DFT results

- a-In-Ga-O (cation ratio In:Ga = 1:2), O atom (bonded to 1 In and 2 Ga; 2.33 Å from the defect) at an O vacancy (charge +2; the missing O was bonded to 1 In and 2 Ga; nearest metals Ga at 2.0 Å, Ga at 2.1 Å, In at 2.2 Å, Ga at 3.3 Å and Ga at 3.5 Å): DFT (r2SCAN) (remark: such values missed their lab check; a learned potential made the glass) quadrupole coupling C_Q of ¹⁷O 6.09 MHz, field-gradient asymmetry η 0.37
- amorphous In-Zn oxide (In:Zn = 1:1), O atom (neighbours Zn at 1.93 Å (which has 3 O), In at 2.19 Å (6 O), In at 2.20 Å (6 O), In at 2.32 Å (5 O); 2.56 Å from the defect) at an O vacancy (charge +2; the missing O was bonded to 2 In and 2 Zn; nearest metals Zn at 2.4 Å, In at 2.5 Å, Zn at 2.7 Å, In at 2.8 Å and Zn at 2.9 Å): HSE06 on r2SCAN geometries (remark: such values missed their lab check; a learned potential made the glass) quadrupole coupling C_Q of ¹⁷O 2.43 MHz, field-gradient asymmetry η 0.46
- amorphous In-Ga oxide (In:Ga = 1:5), O atom (bonded to 1 In and 2 Ga at 1.84 to 2.24 Å), defect-free, quenched sample 3: DFT (r2SCAN) (remark: such values missed their lab check; a learned potential made the glass) quadrupole coupling C_Q of ¹⁷O 5.34 MHz, field-gradient asymmetry η 0.29
- amorphous indium gallium zinc oxide with an atomic ratio of In:Ga:Zn = 5:1:3, O atom (neighbours Zn at 1.95 Å (which has 3 O), In at 2.10 Å (5 O), In at 2.28 Å (6 O), In at 2.32 Å (5 O); 2.02 Å from the defect) at an O vacancy holding one H (charge +1; as H on metal; the missing O was bonded to 2 In and 2 Zn; nearest metals Zn at 1.9 Å, Zn at 2.0 Å, In at 2.2 Å, In at 2.4 Å and Ga at 3.3 Å): DFT (r2SCAN) (remark: such values missed their lab check; a learned potential made the glass) quadrupole coupling C_Q of ¹⁷O -2.73 MHz, field-gradient asymmetry η 0.08
- a-In-Zn-O (cation ratio In:Zn = 2:1), O atom (bonded to 3 In and 1 Zn; 3.48 Å from the defect) at interstitial H (charge -1; as a hydroxyl; nearest metals Zn at 2.4 Å, Zn at 2.6 Å, In at 2.7 Å, In at 2.8 Å and In at 2.8 Å): LAK on r2SCAN geometries (remark: such values missed their lab check; a learned potential made the glass; it may ionize in a larger cell; metals trap two of the electrons, and in HSE06 such forms are almost never as stable as charge +1) quadrupole coupling C_Q of ¹⁷O -1.24 MHz
- a-Ga-Zn-O (cation ratio Ga:Zn = 1:1), O atom (bonded to 2 Ga and 1 Zn; 3.17 Å from the defect) at interstitial H (charge -1; as a hydroxyl; nearest metals Zn at 2.3 Å, Zn at 2.5 Å, Zn at 2.6 Å, Zn at 2.6 Å and Ga at 2.8 Å): LAK on r2SCAN geometries (remark: such values missed their lab check; a learned potential made the glass; metals trap two of the electrons) quadrupole coupling C_Q of ¹⁷O 5.29 MHz
- a-In-Zn-O (cation ratio In:Zn = 1:2), O atom (bonded to 1 In and 3 Zn; 3.33 Å from the defect) at interstitial H (charge -1; as H on metal; nearest metals In at 1.9 Å, In at 2.0 Å, Zn at 2.8 Å, In at 2.9 Å and Zn at 3.1 Å): LAK on r2SCAN geometries (remark: such values missed their lab check; a learned potential made the glass; usually not the lowest form at this charge; the sign means little, as η is near 1) quadrupole coupling C_Q of ¹⁷O 2.08 MHz
- a-Ga-Zn-O (cation ratio Ga:Zn = 1:2), O atom (bonded to 4 Zn; 2.82 Å from the defect) at an O vacancy holding two H (charge 0; as two H on metals; the missing O was bonded to 1 Ga and 3 Zn; nearest metals Ga at 1.7 Å, Zn at 2.2 Å, Zn at 2.4 Å, Zn at 2.5 Å and Zn at 3.3 Å): DFT (r2SCAN) (remark: such values missed their lab check; a learned potential made the glass; includes a lasting rearrangement of the glass) quadrupole coupling C_Q of ¹⁷O -2.03 MHz, field-gradient asymmetry η 0.75
- amorphous In-Ga-Zn oxide (In:Ga:Zn = 4:1:1), O atom (bonded to 3 In and 1 Ga; to 2 In and 2 Ga without the defect; 2.36 Å from the defect) at an O vacancy (charge +2; the missing O was bonded to 3 In; nearest metals In at 2.3 Å, In at 2.5 Å, In at 2.8 Å, In at 3.0 Å and In at 3.1 Å): LAK on r2SCAN geometries (remark: such values missed their lab check; a learned potential made the glass) quadrupole coupling C_Q of ¹⁷O 3.29 MHz
- amorphous indium gallium zinc oxide with an atomic ratio of In:Ga:Zn = 2:3:1, O atom (bonded to 3 Ga at 1.86 to 1.89 Å), pristine structure from quench run 5: HSE06 on r2SCAN geometries (remark: such values missed their lab check; a learned potential made the glass) quadrupole coupling C_Q of ¹⁷O 4.65 MHz
- amorphous In-Zn oxide (In:Zn = 1:5), O atom (bonded to 3 In and 1 Zn; 3.78 Å from the defect) at interstitial H (charge +1; as a hydroxyl; nearest metals Zn at 2.3 Å, Zn at 2.4 Å, In at 2.5 Å, In at 2.7 Å and Zn at 2.9 Å): HSE06 on r2SCAN geometries (remark: such values missed their lab check; a learned potential made the glass) quadrupole coupling C_Q of ¹⁷O 2.66 MHz
- amorphous indium gallium zinc oxide with an atomic ratio of In:Ga:Zn = 5:1:6, O atom (bonded to 2 In and 1 Zn; 2.92 Å from the defect) at interstitial H (charge +1; as a hydroxyl; nearest metals Ga at 2.4 Å, In at 2.6 Å, Zn at 2.9 Å, In at 3.1 Å and In at 3.2 Å): HSE06 on r2SCAN geometries (remark: such values missed their lab check; a learned potential made the glass) quadrupole coupling C_Q of ¹⁷O 6.44 MHz